Calculated properties

Q: What does r²SCAN give for a substitutional Si impurity at the Ti site (SiTi) in tetragonal AlN2Ti (I4_1/amd) (ordered phase of the alloy) (remark: not checked against measurements)?
A: The Si impurity formation energy, referenced to bulk Si and bulk Ti is 3.42 eV.

Task: estimate the PBEsol on rescaled r2SCAN geometries result for O at a vacancy trap on the Al sublattice of cubic AlNi (Pm-3m) (O coordinated by 4 Al and 1 Ni, one Ni displaced from its site onto the Al sublattice, vacancy formation energy included, O referenced to O2 gas and removed Al to elemental Al) (remark: not checked against measurements).
Answer: energy of solution ΔE_sol (ZPE not included) 0.09 eV and solution energy including r2SCAN zero-point energy 0.11 eV